{"formula": "LaYAl₂O₆", "sg": "No. 121", "case": "-0.8% uniaxial strain along [100]", "xc": "GGA-PBEsol", "length of lattice vector c [Å]": 7.557, "density [g/cc]": 6.047, "mean distance to the closest neighbouring atom [Å]": 1.991, "shortest center-to-vertex distance in the Y coordination polyhedron [Å]": 2.327, "longest Y bond length in the first coordination shell [Å]": 2.632, "mean transverse normal strain [%]": 0.181}
{"formula": "ScPb₂AsO₆", "sg": "No. 123", "case": "on the lattice of LuPb2AsO6", "xc": "GGA-PBEsol", "mean distance to the closest neighbouring atom [Å]": 2.117, "average distance from the Sc site to its 6 nearest neighbors [Å]": 2.098}
{"formula": "ordered PbHf₀.₅Ti₀.₅O₃", "sg": "No. 25", "xc": "GGA-PBEsol", "lattice parameter a [Å]": 4.013, "b [Å]": 7.931, "length of lattice vector c [Å]": 4.212, "density [g/cc]": 9.126, "mean distance to the closest neighbouring atom [Å]": 2.036, "shortest center-to-vertex distance in the O coordination polyhedron [Å]": 1.762}
{"formula": "LaPd5", "sg": "P6/mmm", "case": "on the lattice of LaCo5", "xc": "rSCAN", "density of electronic states g(E) within roughly 0.2 eV on either side of the Fermi level [states/eV per atom]": 0.485}